DFT results

Within DD-PBE0, a single N-for-O substitution in an amorphous oxide with cation composition In:Ga:Zn = 2:1:2 (O site with Zn–O = 2.01 Å and In–O = 2.08, 2.19, 2.24 Å before defect formation) (remark: a learned potential made the glass; not checked against measurements, and a related check on crystals missed; a single hole may be bound too weakly; one site in one model) is found to have a (0/+1) charge transition level below the CBM of 0.63 eV, a (-1/0) charge transition level below the CBM of 1.42 eV, a (0/+1) charge transition level above the VBM of 2.60 eV and a (-1/0) charge transition level above the VBM of 1.80 eV.
Within HSE06 hybrid DFT, interstitial H in amorphous InGaZnO4 (168-atom sample no. 7) (remark: a learned potential made the glass; not checked against measurements; the RPA puts such levels lower in energy) is found to have a level depth EC − ε(+1/-1) with each charge at its own most stable site (charge -1 limited to the hydride form) of -0.85 eV and a CTL (+1/-1) depth from the CBM, most stable site at each charge of -0.50 eV.
Within HISS, the F_O defect in a-Ga-Zn-O (Ga/Zn = 2/1) (at the oxygen site whose three bonds to gallium measured 1.84, 1.86 and 1.89 Å before defect formation) (remark: a learned potential made the glass; not checked against measurements; one site in one model; includes a lasting rearrangement of the glass) is found to have a (-1/+1) charge transition level below the CBM of -0.26 eV.
Within HSE06 (relaxed in HSE06), interstitial oxygen in amorphous gallium zinc oxide (Ga:Zn = 1:5) (site forming a peroxide in charge state 0, one O bonded to Ga (1.94 Å) and two Zn (2.05 and 2.23 Å), the other to two Zn (1.97 and 2.14 Å)) (remark: a learned potential made the glass; not checked against measurements, and a related check on crystals missed; one site in one model; a lower form of another sort isn't counted) is found to have a (-1/0) charge transition level below the CBM of 0.80 eV, a (-2/-1) charge transition level below the CBM of 1.46 eV, a (-1/0) charge transition level above the VBM of 1.74 eV and a (-2/-1) charge transition level above the VBM of 1.08 eV.